formula & symmetry & theory & result & expt. \\
\hline
orthorhombic Al$_{3}$BN$_{4}$ & Pmn2$_{1}$, #31 & r2SCAN & density 3.35 g/cm³; energy above competing phases 172 meV/atom; cohesive energy 5.91 eV/atom & - \\
tetragonal Ra$_{2}$SnO$_{4}$ & I4/mmm, #139 & r2SCAN & density 8.63 g/cm³; energy above competing phases -39 meV/atom; cohesive energy 5.00 eV/atom & - \\
hexagonal Mn$_{3}$Ir & P6$_{3}$/mmc, #194 & r2SCAN & density 10.49 g/cm³; energy above competing phases 28 meV/atom; cohesive energy 4.54 eV/atom; states at Fermi level 0.51 per eV per atom & Mn3Ir (L12 (AuCu3 type), Pm-3m): density = 11070 kg/m³ \\
Li15MnO7N & Pm & r2SCAN & density 2.41 g/cm³; energy above competing phases 161 meV/atom; cohesive energy 3.80 eV/atom & - \\
Pa3AsN4 & R-3m & r2SCAN & density 10.47 g/cm³; energy above competing phases 57 meV/atom; cohesive energy 6.99 eV/atom & - \\
monoclinic MgW$_{5}$O$_{16}$ & Pc, #7 & r2SCAN+U & density 6.91 g/cm³; energy above competing phases 159 meV/atom & - \\
Al2S3 & Pbcn & PBEsol & density 3.00 g/cm³; energy above competing phases 57 meV/atom & Al2S3 (β, disordered-vacancy wurtzite type, P63mc): density = 2.495 g/cm³ \\
tetragonal Mo$_{2}$C & I4$_{1}$/amd, #141 & r2SCAN & density 9.17 g/cm³; cohesive energy 6.34 eV/atom; states at Fermi level 0.425 per eV per atom & Mo2C (cph (L'_3), P63/mmc): density = 9.04 g/cm³ (single crystal, 293 K); Mo2C (β, hexagonal, P63/mmc): cohesive energy = 7.18 eV per atom (atomization energy from thermochemical data at 298 K) \\
Mn2RhAu & P4/nmm & r2SCAN & density 11.23 g/cm³; energy above competing phases 70 meV/atom; cohesive energy 4.20 eV/atom; states at Fermi level 0.30 per eV per atom & - \\
tetragonal HfZrCN & P4/mmm, #123 & r2SCAN & density 10.00 g/cm³; energy above competing phases 1 meV/atom; cohesive energy 7.69 eV/atom; states at Fermi level 0.22 per eV per atom & - \\
trigonal Pb$_{6}$Zr$_{15}$N$_{10}$ & P-3m1, #164 & r2SCAN & density 8.87 g/cm³; energy above competing phases 46 meV/atom; cohesive energy 6.17 eV/atom; states at Fermi level 0.37 per eV per atom & - \\
trigonal Tl$_{2}$Sc$_{6}$Sb$_{3}$Te$_{6}$ & P-31m, #162 & r2SCAN & density 5.75 g/cm³; energy above competing phases 24 meV/atom; cohesive energy 4.04 eV/atom; states at Fermi level 0.16 per eV per atom & - \\